| formula | symmetry | functional | result |
|---|---|---|---|
| monoclinic TaOI₂ | C2/m | r²SCAN+rVV10 | highest lattice vibrational frequency 897 cm-1; highest longitudinal-optic mode frequency at the Brillouin zone centre 734 cm-1; centroid of the phonon DOS 189 cm-1; Debye temperature from the mean phonon frequency 363 K; largest phonon band gap 112 cm-1; zero-point vibrational energy 35.2 meV/atom |
| tetragonal AlSr₂O₃F | P4/nmm | DFT (r2SCAN) | highest lattice vibrational frequency 743 cm-1; highest longitudinal-optic mode frequency at the Brillouin zone centre 743 cm-1; centroid of the phonon DOS 319 cm-1; Debye temperature from the mean phonon frequency 613 K; largest phonon band gap 0 cm-1; zero-point vibrational energy 59.4 meV/atom |
| TlCuZrS3 | Cmcm | DFT (r2SCAN) | highest lattice vibrational frequency 341 cm-1; centroid of the phonon DOS 173 cm-1; Debye temperature from the mean phonon frequency 331 K; largest phonon band gap 0 cm-1; zero-point vibrational energy 32.1 meV/atom; mass-specific isochoric heat capacity at 298 K 0.305 J/(g K) |
| SrCa3Se4 | Cmmm | r²SCAN+rVV10 | highest lattice vibrational frequency 262 cm-1; highest longitudinal-optic mode frequency at the Brillouin zone centre 262 cm-1; centroid of the phonon DOS 145 cm-1; Debye temperature from the mean phonon frequency 278 K; largest phonon band gap 0 cm-1; zero-point vibrational energy 27.0 meV/atom |
| hexagonal Ir₂Cs₃H₉ | P6₃/mmc | DFT (r2SCAN) | highest lattice vibrational frequency 2129 cm-1; centroid of the phonon DOS 741 cm-1; Debye temperature from the mean phonon frequency 1422 K; largest phonon band gap 572 cm-1; zero-point vibrational energy 137.8 meV/atom; mass-specific isochoric heat capacity at 298 K 0.233 J/(g K) |
| monoclinic CoZnF₄ | P2₁/c | r²SCAN+U | highest lattice vibrational frequency 523 cm-1; centroid of the phonon DOS 263 cm-1; Debye temperature from the mean phonon frequency 505 K; largest phonon band gap 0 cm-1; zero-point vibrational energy 49.0 meV/atom; mass-specific isochoric heat capacity at 298 K 0.642 J/(g K) |
| D1a Ni₄Mo | - | DFT (r2SCAN) | highest lattice vibrational frequency 284 cm-1; centroid of the phonon DOS 201 cm-1; Debye temperature from the mean phonon frequency 386 K; largest phonon band gap 0 cm-1; zero-point vibrational energy 37.4 meV/atom; mass-specific isochoric heat capacity at 298 K 0.347 J/(g K) |
| tetragonal Bi₂OSe₂ | P4/nmm | r²SCAN+rVV10 | highest lattice vibrational frequency 480 cm-1; highest longitudinal-optic mode frequency at the Brillouin zone centre 480 cm-1; centroid of the phonon DOS 146 cm-1; Debye temperature from the mean phonon frequency 280 K; largest phonon band gap 12 cm-1; zero-point vibrational energy 27.1 meV/atom |
| NaFe2(HPO4)(PO4) | P-1 | r²SCAN+U | highest lattice vibrational frequency 3045 cm-1; highest longitudinal-optic mode frequency at the Brillouin zone centre 3045 cm-1; centroid of the phonon DOS 531 cm-1; Debye temperature from the mean phonon frequency 1019 K; largest phonon band gap 1589 cm-1; zero-point vibrational energy 98.8 meV/atom |
| Na4GeO4 | P-1 | DFT (r2SCAN) | highest lattice vibrational frequency 787 cm-1; highest longitudinal-optic mode frequency at the Brillouin zone centre 787 cm-1; centroid of the phonon DOS 307 cm-1; Debye temperature from the mean phonon frequency 590 K; largest phonon band gap 222 cm-1; zero-point vibrational energy 57.2 meV/atom |
| orthorhombic Mg₂CaSe₃ | Immm | DFT (r2SCAN) | highest lattice vibrational frequency 309 cm-1; highest longitudinal-optic mode frequency at the Brillouin zone centre 304 cm-1; centroid of the phonon DOS 158 cm-1; Debye temperature from the mean phonon frequency 302 K; largest phonon band gap 0 cm-1; zero-point vibrational energy 29.3 meV/atom |
| Np(IO3)4 | P42/n | r²SCAN+rVV10 | highest lattice vibrational frequency 834 cm-1; highest longitudinal-optic mode frequency at the Brillouin zone centre 833 cm-1 |